Calculated properties

Formula & Theory & Remark & Result \\
\hline
amorphous Ge25Si9Se50Te16 & r2SCAN with HSE06's shift & a learned potential made the glass & index of refraction at 1550 nm 2.722 \\
Zr–Ti–Ni glass (54 at.% Zr, 24 at.% Ti and 22 at.% Ni) & DFT (r2SCAN) & a learned potential made the glass; this method failed its lab check & thermal conductivity at 600 K 9.82 W/m·K \\
amorphous Ge26Se69Te5 & r2SCAN with HSE06's shift & a learned potential made the glass & index of refraction at 1550 nm 2.497 \\
amorphous ZrTaLaOx (Zr:Ta:La = 63:20:17) & r2SCAN+rVV10 & a learned potential made the glass & density ρ 6.18 g/cm^3 \\